Computed values

## H2 on Mo(110) with 3.6 preadsorbed Br atoms per nm², in-plane cell area 1.12 nm²
RPBE//rev-vdW-DF2 results
remark: the same calculation in rev-vdW-DF2 missed its lab check on clean surfaces; it may split as it lands
change in adsorbate binding energy from the clean surface (positive = weakened, negative = strengthened): 0.06 eV

## N2(ads) on (Co,Si)-terminated CoSi(100) with SiCl(ads) already present at 9.4 nm⁻², in-plane cell area 1.17 nm²
optB88-vdW//rev-vdW-DF2 results
remark: the same calculation in rev-vdW-DF2 missed its lab check on clean surfaces; it binds differently on the clean surface
change in adsorbate binding energy from the clean surface (positive = weakened, negative = strengthened): 0.84 eV

## Ir(acac)3 adsorbed on Ir(111) precovered with 1.9 acac per nm², 1.61 nm² cell, acac: acetylacetonate
r2SCAN+rVV10//rev-vdW-DF2 results
remark: the same calculation in rev-vdW-DF2 missed its lab check on clean surfaces; it binds differently on the clean surface
change in adsorbate binding energy from the clean surface (positive = weakened, negative = strengthened): 1.72 eV

## Ru(acac)2 adsorbed on Ru(0001) precovered with 15.7 Si per nm², 1.59 nm² cell, acac: acetylacetonate
r2SCAN+rVV10//rev-vdW-DF2 results
remark: the same calculation in rev-vdW-DF2 missed its lab check on clean surfaces; the search may have missed a lower arrangement of the layer; it binds differently on the clean surface
change in adsorbate binding energy from the clean surface (positive = weakened, negative = strengthened): -0.05 eV

## Al(C2H5)3 adsorbed on Al/Ni-terminated NiAl(110) precovered with 5.3 C2H5 per nm², 0.94 nm² cell
optB88-vdW//rev-vdW-DF2 results
remark: the same calculation in rev-vdW-DF2 missed its lab check on clean surfaces; the layer rearranges into a lower form than its reference; an adsorbed state may be short-lived; it binds differently on the clean surface
change in adsorbate binding energy from the clean surface (positive = weakened, negative = strengthened): 0.37 eV

## SiH3SiH2 adsorbed on Si-terminated CoSi2(111) precovered with 5.4 SiCl per nm², 1.12 nm² cell
r2SCAN+rVV10//rev-vdW-DF2 results
remark: the same calculation in rev-vdW-DF2 missed its lab check on clean surfaces; a bond is so stretched that an adsorbate may be little more than its pieces
change in adsorbate binding energy from the clean surface (positive = weakened, negative = strengthened): 0.74 eV

## dmap adsorbed on Al-terminated θ-CuAl2(001) precovered with 2.7 dmap per nm², 1.83 nm² cell, dmap: 1-dimethylamino-2-propoxide
rev-vdW-DF2 results
remark: this method missed its lab check on clean surfaces; the surface itself rearranges; the layer rearranges into a higher form than its reference, and a lower one may exist; the search may have missed a lower arrangement of the layer; the clean surface's cell may differ in width
change in adsorbate binding energy from the clean surface (positive = weakened, negative = strengthened): 2.11 eV

## Si3H8 on Si-terminated C54 TiSi2(111) with 10.3 preadsorbed Cl atoms per nm², in-plane cell area 1.36 nm²
rev-vdW-DF2 results
remark: this method missed its lab check on clean surfaces; the surface itself rearranges; the layer rearranges into a lower form than its reference; an adsorbed state may be short-lived; it may split as it lands; the layer has a lower arrangement that the search missed; may include a further rebuilding of the surface; it binds differently on the clean surface
change in adsorbate binding energy from the clean surface (positive = weakened, negative = strengthened): 0.44 eV

## Ni(acac)2 adsorbed on Ni/Si-terminated NiSi(111) precovered with 2.6 Si per nm², 1.54 nm² cell, acac: acetylacetonate
r2SCAN+rVV10//rev-vdW-DF2 results
remark: the same calculation in rev-vdW-DF2 missed its lab check on clean surfaces; it binds differently on the clean surface
change in adsorbate binding energy from the clean surface (positive = weakened, negative = strengthened): 0.48 eV

## Rh(CH2CHCH)(CO)2 adsorbed on Rh(111) precovered with 9.9 O per nm², 1.01 nm² cell
optB88-vdW//rev-vdW-DF2 results
remark: the same calculation in rev-vdW-DF2 missed its lab check on clean surfaces; the layer rearranges into a higher form than its reference, and a lower one may exist; the search may have missed a lower arrangement of the layer; it binds differently on the clean surface
change in adsorbate binding energy from the clean surface (positive = weakened, negative = strengthened): 2.38 eV